Computed values

With rev-vdW-DF2, we obtain for an adlayer of NH on Si-terminated CoSi2(111) (1.12 nm² cell) (remark: the surface itself rearranges; lies above a mixture of thinner and denser layers in rev-vdW-DF2) a work function (5.4 per nm²) of 3.88 eV, a mean Bader charge per adsorbate (5.4 per nm²) of -1.29 e, a work function (8.1 per nm²) of 3.61 eV, a mean Bader charge per adsorbate (8.1 per nm²) of -1.32 e, a work function (14.3 per nm²) of 3.84 eV and a mean Bader charge per adsorbate (14.3 per nm²) of -1.38 e.
Calculations on F-adsorbed Cu(110) (θ = 22.3 F/nm², initially adsorbate-free surface) (simulation cell with a 0.72 nm² cross-section parallel to the surface) with rev-vdW-DF2//r²SCAN+rVV10 (remark: a rebuilt layer, which a real surface needn't reach; r2SCAN+rVV10 missed its lab check on level shifts) yield a work function of 6.66 eV and a change in work function from the unmodified surface of 1.93 eV.